compound; system; functional; remark; shortest non-bonded adsorbate H to surface H distance [Å]; largest Δr(O–H) upon adsorption [Å]; maximum change in O–O bond length upon adsorption [Å]
H2O2 adsorbed on Si(111), with one H on each top Si atom; coverage 0.87 per nm², intact; r2SCAN+rVV10; at best metastable, as a reacted form is lower in r2SCAN+rVV10; 1.88; 0.006; -0.002